DFT results

* bare amorphous InGaZnO4 substrate, surface Zn atom (bonded to 3 O, and to N of the adsorbate; 1.5 Å below the adsorbate-free surface's top heavy atom) beside intact adsorbed SiMe3(NMe2), coverage 0.86 per nm²: r2SCAN ΔSCF on r2SCAN+rVV10 geometries (remark: its lab check passed, but had no case like this; one small patch, and a learned potential made the glass; its calibration, in a metal, may not carry over) core-level Zn 2p3/2 binding energy (from the vacuum level of the adsorbate-free surface, calibrated to one measured line) 1027.35 eV